r2SCAN meta-GGA gives silicon replacing aluminum (SiAl) (next to 6 Al, 3 Hf and 3 Ti) in Al2C3HfTi4 (space group #160) (1 in 8) a density of states within about 0.4 eV of the Fermi level of 0.308 states/eV per atom.

mBEEF predicts that the GaNiRuV(100) surface (space group #119) (7.6 Å film) has a calculated band gap of 0.00 eV.

HSE06 hybrid DFT predicts that Ni4Pd3Al (space group Fmmm) has a spin polarisation near the Fermi level of -31.40 % and a largest spin moment on one atom of 0.832 μB.

DFT (PBEsol) gives CoNi5Si6Zr (space group #35) an energy of formation of -0.67 eV/atom.

SevenNet-l3i5 (machine-learned potential) gives Ge2Ir7NiSn2 (space group #8) a volume of 15.5 Å³/atom.

r2SCAN+SOC gives the Ni4Sn6Y(001) surface (space group #121) (9.3 Å film) a work function of 4.62 eV.

r2SCAN meta-GGA gives Al2S3 (space group I41md) a volume of 23.9 Å³/atom.

WC gives the AgLaSb2(100) surface (space group #129) (8.8 Å film) (remark: doubtful) a work function of 3.89 eV.

DFT (PBEsol) gives the Ca3CuRh(001) surface (space group #59) (6.5 Å film) (remark: doubtful) a density of states within about 0.2 eV of the Fermi level of 0.292 states/eV per atom.

DFT-LDA gives arsenic replacing tellurium (AsTe) (3-fold site) in AgInTe3Zr (space group #2) (1 in 18) a calculated gap between filled and empty levels of 0.000 eV.

DFT (PBEsol) gives NiRu6Ta5 (space group #71) a bulk modulus of 266 GPa.

SG4 gives the Al5Ni2Ta(100) surface (space group #139) (9.8 Å film) a density of states within about 0.2 eV of the Fermi level of 0.363 states/eV per atom.

WC predicts that palladium replacing tungsten (PdW) in hP12-tungsten diboride (space group #194) (25% Pd) has a density of states within about 0.4 eV of the Fermi level of 0.241 states/eV per atom.

SOGGA gives germanium replacing gallium (GeGa) (site 3 of 3) in AgGa8Mg2 (space group #65) (1 in 24) (remark: doubtful: it includes the strain energy of another functional's geometry) a substitution energy of 0.22 eV.

r2SCAN meta-GGA gives the AlCu4Ni2(11-20) surface (space group #160) (5.1 Å film) a surface energy of 1.80 J/m2.

N12 predicts that platinum replacing aluminum (PtAl) in magnesium aluminate (space group #141) (1 in 8) has a net spin moment of the cell of 1 μB and a largest spin moment on one atom of 0.553 μB.

r2SCAN meta-GGA predicts that the Ag4Sn(101) surface (space group #87) (10.6 Å film) has a density of states within about 0.2 eV of the Fermi level of 0.275 states/eV per atom.

mBJ predicts that BaAu2SnS4 (space group I222) has a hole mass (harmonic mean over directions) of 0.714 m_e.

HSE06 hybrid DFT predicts that a neutral germanium monovacancy (VGe) (next to 2 Si and 2 Sn) in CGe3Si3Sn (space group #25) (32-atom cell, from the pure elements) (remark: doubtful: it includes the strain energy of another functional's geometry) has a defect formation energy of 0.57 eV.

DFT (PBEsol) gives cobalt replacing palladium (CoPd) in AuPdRhZr (space group #47) (1 in 8) a substitution energy of 0.68 eV.

HSE06 hybrid DFT gives a neutral chlorine monovacancy (VCl) (15-fold site) in Ba7Cl2F12 (space group #174) (42-atom cell) a calculated widest gap near the Fermi level of 5.155 eV, a calculated gap between filled and empty levels of 1.176 eV, a net spin moment of the cell of 1 μB and a largest spin moment on one atom of 0.014 μB.

DFT (PBEsol) predicts that the AlCoNiTa(110) surface (space group #216) (8.3 Å film) has a density of states within about 0.2 eV of the Fermi level of 0.822 states/eV per atom.

PET-OMAD-S (machine-learned potential) predicts that C3NSi2Ti8 (space group #8) has a transverse speed of sound in a polycrystal of 4.782 km/s and an elastic Debye temperature of 685.4 K.

MACE-MPA-0 (machine-learned potential) gives Ag2GeMgS4 (space group #31) a bulk modulus of 51 GPa.